We ran r2SCAN meta-GGA on CdI(10$\bar{1}$7) [#166] and found that its surface energy per unit area is 0.11 J m⁻².

When the (110) face of Cs$_{2}$WO$_{3}$(TeO$_{3}$) [#198] is calculated with r2SCAN meta-GGA, the surface energy per unit area is 0.24 J m⁻².

When Ca$_{3}$LaHfTaO$_{9}$(20$\bar{1}$) [#14] is calculated with r2SCAN meta-GGA, the surface energy per unit area is 1.26 J m⁻².

When AlP(11$\bar{2}$0) [#186] is calculated with r²SCAN+rVV10, the surface energy per unit area is 1.11 J m⁻².